Computed values

CaSnF6(01-12) [R-3] on top of MoTe2(0001) [P63/mmc] by r²SCAN+rVV10 -> work of separation (WoS) 0.197 J/m2, shortest interfacial contact distance 3.11 Å, interfacial dipole shift 0.218 eV
Pt5Se4(10-2) [P21/c] on top of Cu3Al(100) [Pmmn] by r²SCAN+rVV10 -> work of separation (WoS) 1.76 J/m2, shortest interfacial contact distance 2.35 Å, contact potential across the interface 0.282 eV
Sn(100) bonded to SnO2(110) (rutile structure) by r²SCAN+rVV10 (remark: this method failed a lab check: a work of adhesion's change between two substrates) -> interfacial cleavage energy 1.39 J/m2, work of adhesion (lesser of the work of separation and twice the metal surface energy) 1.19 J/m2, Young–Dupré contact angle 0 degrees
BeAl2O4(100) [Pnma] on top of BeO(10-10) [P63mc] by r²SCAN+rVV10 -> work of separation (WoS) 3.17 J/m2, shortest interfacial contact distance 1.64 Å, interfacial dipole shift -0.0355 eV
TiAlN2(001) [P4/mmm] [rock salt (100)] on top of RhTe(10-10) [P63/mmc] by r²SCAN+rVV10 -> work of separation (WoS) 1.41 J/m2, shortest interfacial contact distance 2.28 Å, contact potential across the interface -3.09 eV
NiB(010) [Cmcm] on top of TiN(100) [Fm-3m] by r²SCAN+rVV10 -> work of separation (WoS) 3.00 J/m2, shortest interfacial contact distance 1.97 Å, contact potential across the interface 2.29 eV
CdF2(110) [Fm-3m] on top of ZnS(110) [F-43m] by r²SCAN+rVV10 -> work of separation (WoS) 1.18 J/m2, shortest interfacial contact distance 2.01 Å, interfacial dipole shift -0.998 eV
P-3m1 PtS2(0001) on Pnma GeSe(100) by r²SCAN+rVV10 -> work of separation (WoS) 0.359 J/m2, shortest interfacial contact distance 3.20 Å, interfacial dipole shift 0.306 eV
BiO2(111) [C2/c] on top of BeS(110) [F-43m] by r²SCAN+rVV10 -> work of separation (WoS) 1.67 J/m2, shortest interfacial contact distance 1.55 Å, interfacial dipole shift -0.129 eV
P63/mmc Os(10-11) on Pm-3m YbHg(100) by r²SCAN+rVV10 -> work of separation (WoS) 3.41 J/m2, shortest interfacial contact distance 2.74 Å, contact potential across the interface 2.15 eV
TmAu(110) [Pm-3m] on top of CdS(11-20) [P63mc] by r²SCAN+rVV10 (remark: this method failed a lab check: work of separation) -> work of separation (WoS) 1.60 J/m2
Pm-3m CsCl(110) on F-43m GaAs(110) by r²SCAN+rVV10 -> work of separation (WoS) 0.267 J/m2, shortest interfacial contact distance 3.78 Å, interfacial dipole shift -0.355 eV
F-43m InP(110) on Amm2 BaTiO3(010) by r²SCAN+rVV10 -> work of separation (WoS) 1.12 J/m2, shortest interfacial contact distance 2.22 Å, interfacial dipole shift 1.56 eV
CaF2(110) [Fm-3m] on top of Cu3VS4(110) [P-43m] by r²SCAN+rVV10 -> work of separation (WoS) 0.600 J/m2, shortest interfacial contact distance 1.95 Å, interfacial dipole shift -1.29 eV
RbAu(110) [Pm-3m] on top of InP(100) [F-43m], fit 2 by r²SCAN+rVV10 -> work of separation (WoS) 0.896 J/m2, shortest interfacial contact distance 2.70 Å, interfacial dipole shift -2.17 eV
In(101) bonded to Al2O3(0001) (corundum structure) by r²SCAN+rVV10 (remark: this method failed a lab check: a work of adhesion's change between two substrates) -> interfacial cleavage energy 0.750 J/m2, work of adhesion (lesser of the work of separation and twice the metal surface energy) 0.746 J/m2; vs measured: In on Al2O3: work of adhesion = 0.245 J/m² (liquid metal, at metal's melting point)
Ba2In2O5(100) [Ima2] on top of AgIn5Se8(001) [P-42m] by r²SCAN+rVV10 -> work of separation (WoS) 0.928 J/m2, shortest interfacial contact distance 2.05 Å, interfacial dipole shift 0.219 eV
Ba4As2O(001) [I4/mmm] on top of NaNO3(10-14) [R-3c] by r²SCAN+rVV10 -> work of separation (WoS) 0.441 J/m2, shortest interfacial contact distance 2.75 Å, interfacial dipole shift -0.581 eV
CoAl(110) [Pm-3m] on top of Ga2AsP(100) [P-4m2] [zincblende (110)] by r²SCAN+rVV10 (remark: this method failed a lab check: work of separation) -> work of separation (WoS) 2.16 J/m2
Li(111) [Im-3m] on top of MoO2(010) [P21/c] by r²SCAN+rVV10 -> work of separation (WoS) 3.14 J/m2, shortest interfacial contact distance 1.80 Å, contact potential across the interface -3.20 eV
AlN(11-20) [P63mc] on top of Cs2SnCl6(100) [Fm-3m] by r²SCAN+rVV10 -> work of separation (WoS) 0.254 J/m2, shortest interfacial contact distance 2.49 Å, interfacial dipole shift 1.66 eV
Au(001) bonded to ZrO2(111) (baddeleyite structure) by r²SCAN+rVV10 (remark: this method failed a lab check: a work of adhesion's change between two substrates) -> interfacial cleavage energy 0.730 J/m2, work of adhesion (lesser of the work of separation and twice the metal surface energy) 0.730 J/m2, Young–Dupré contact angle 118 degrees
Sn(100) bonded to HfO2(−111) (baddeleyite structure) by r²SCAN+rVV10 (remark: this method failed a lab check: a work of adhesion's change between two substrates) -> interfacial cleavage energy 0.620 J/m2, work of adhesion (lesser of the work of separation and twice the metal surface energy) 0.620 J/m2, Young–Dupré contact angle 87.5 degrees
ZnO(11-20) [P63mc] on top of GaN(11-20) [P63mc], fit 2 by r²SCAN+rVV10 -> work of separation (WoS) 3.53 J/m2, shortest interfacial contact distance 1.93 Å, interfacial dipole shift -0.182 eV
Amm2 BaTiO3(100) on I-42d CdSnP2(100) by r²SCAN+rVV10 -> work of separation (WoS) 0.485 J/m2, shortest interfacial contact distance 1.66 Å, interfacial dipole shift -0.596 eV
TiSe2(0001) [P-3m1] on top of Cu(111) [Fm-3m], fit 4 by r²SCAN+rVV10 -> work of separation (WoS) 1.26 J/m2, shortest interfacial contact distance 2.39 Å, contact potential across the interface 0.488 eV
YB2(11-20) [P6/mmm] on top of HfMo2(100) [Fd-3m] by r²SCAN+rVV10 -> work of separation (WoS) 4.12 J/m2, shortest interfacial contact distance 2.16 Å, contact potential across the interface -0.696 eV
Ibam SiS2(010) on C2/m BiS2(10-1) by r²SCAN+rVV10 -> work of separation (WoS) 0.215 J/m2, shortest interfacial contact distance 3.30 Å, interfacial dipole shift -0.282 eV
bilayer of VBr2 by r²SCAN+rVV10 -> reversible work of separation per unit interface area 0.206 J/m2, shear stiffness Ks 11.3 GPa/nm, z_min(upper-layer nuclei) − z_max(lower-layer nuclei) 3.22 Å
ZnO(10-10) [P63mc] on top of MgO2H2(0001) [P-3m1] by r²SCAN+rVV10 -> work of separation (WoS) 0.909 J/m2, shortest interfacial contact distance 1.81 Å, interfacial dipole shift 3.34 eV
Pm-3m LaCd(111) on P63/mmc InSe(0001) by r²SCAN+rVV10 (remark: this method failed a lab check: work of separation) -> work of separation (WoS) 2.20 J/m2
Ga(010) bonded to YOF(0001) (rhombohedral oxyfluoride structure) by r²SCAN+rVV10 (remark: this method failed a lab check: a work of adhesion's change between two substrates) -> interfacial cleavage energy 0.320 J/m2, work of adhesion (lesser of the work of separation and twice the metal surface energy) 0.320 J/m2, Young–Dupré contact angle 139 degrees